Simulation summary

At the RPBE on r2SCAN geometries level, vacancy-mediated migration of Cu in orthorhombic NiSi [Pnma, No. 62] (Ni-substitutional, in a pair with V_Ni, axes chosen so that c > a > b) (remark: not checked against measurements) shows a solute–vacancy binding enthalpy at 0 K (positive when the pair is bound) of 0.12 eV.